Simulation summary

At the r2SCAN+D3(BJ)-ATM level, rhombohedral CaLi2Na2P2 (R-3m) shows an effective mass of electrons of 0.46 m_e.

According to mTASK, Ga2Al3N5 (R3m) has an effective mass of electrons of 0.25 m_e.

According to vdW-DF, rhombohedral SSc4Se3Te2 (R3m) has an effective mass of electrons of 0.73 m_e.

According to HSE12s+SOC, Al5Bi3Se3 (Pmm2) has an effective mass of electrons of 0.10 m_e.

At the PBEsol level, InGa5Al2O12 (P1) shows an effective mass of electrons of 0.26 m_e.

At the PBEsol level, trigonal As2Ca2Sr (P-3m1) shows an effective mass of electrons of 0.66 m_e.

According to GAM, orthorhombic ScAsO4 (scandium arsenate) (Pbcn) has an effective mass of electrons of 1.98 m_e.

At the PBEsol level, rhombohedral AsCaLaTe (R3m) shows an effective mass of electrons of 0.33 m_e.

According to r2SCAN-L, hexagonal AgCuP2Sr2 (P-6m2) (remark: doubtful: the gap is so narrow that the bands may be inverted) has an effective mass of electrons of 0.76 m_e.

According to HSE06, rhombohedral AlAs3Ga4Sb2 (R3m) (remark: doubtful: the gap is so narrow that the bands may be inverted) has an effective mass of electrons of 0.04 m_e.

At the PBEsol level, Zr2Ti2Pd3PtSi4 (Fmm2) shows an effective mass of electrons of 0.96 m_e.

At the r2SCAN+rVV10 level, orthorhombic Ca3O7Sn2 (Cmmm) shows an effective mass of electrons of 0.31 m_e.

According to MGGAC, tetragonal Ca3Hf2O7 (I4/mmm) has an effective mass of electrons of 0.54 m_e.

At the LDA (VWN) level, CsLi2Sb (R-3m) shows an effective mass of electrons of 0.20 m_e.

According to PBEsol, monoclinic Br4GaHgSnTl (Cm) has an effective mass of electrons of 0.30 m_e.

According to r2SCAN, KNa2Sb (R3m) has an effective mass of electrons of 0.14 m_e.